DFT results

When Nb on Ag's site at the 1/2⟨110⟩ edge dislocation in Ag [Fm-3m] (Burgers vector 1/2⟨110⟩, line along ⟨112⟩, glide plane (111), one defect per 9.9 Å of line) is calculated with PBEsol, the d_NN(Nb) at the dislocation core is 2.80 Å, the Löwdin charge on Nb at the dislocation core is -0.27 e, the distance r from the core center, most stable site is 5.6 Å and the excess Voronoi volume of the lowest-energy site, evaluated in the undecorated dislocation core is -1.2 %.